GaP (F-43m), C on P's site at the Ga core of the Lomer edge dislocation, Burgers vector 1/2⟨110⟩, line along ⟨110⟩, glide plane (001), core structure: 5/7 ring, one defect per 15.4 Å of line / r²SCAN (remark: the crystal between the cell's cores is strongly sheared) / dNN(C) at the dislocation core, q = -1: 1.96 angstrom / q_Löwdin(C) at the dislocation core, defect charge q = -1: -0.79 e / distance of the lowest-energy site from the dislocation core centre, charge state -1: 5.7 angstrom / Voronoi excess volume, before segregation, of its most favourable core site at charge -1: -7.2 %
germanium (Ge) (Fd-3m, #227), C_i at the 90° Shockley partial, Burgers vector 1/6⟨112⟩, line along ⟨110⟩, glide plane (111), core structure: glide set, with the double-period reconstruction, one defect per 16.1 Å of line / r²SCAN / dNN(C) at the dislocation core, q = 0: 1.94 angstrom / q_Löwdin(C) at the dislocation core, defect charge q = 0: -0.61 e / Hirshfeld moment on the C atom at the dislocation core (q = 0): 0.51 μB / distance of the lowest-energy site from the dislocation core centre, charge state 0: 1.2 angstrom / Voronoi excess volume, before segregation, of its most favourable core site at charge 0: 2.2 %